Computed values

[DFT-PBEsol] Al2Ga2PSb3 (Pm, #6), under biaxial strain of +0.75% in the (001) plane: cell parameter a = 6.984 Å, unit cell dimension b = 4.242 Å, unit-cell parameter c = 7.263 Å, density ρ = 4.550 g/cc, mean distance to the closest neighbouring atom = 2.526 Å, minimum distance from Ga to its nearest neighbors = 2.399 Å
[r2SCAN0] Pb2HgSTe2 (P3m1), on the lattice of Cd2HgSTe2 (remark: doubtful: the step to a band edge, which was taken from another method's bands, may not hold here): computed band gap E_g = 0.94 eV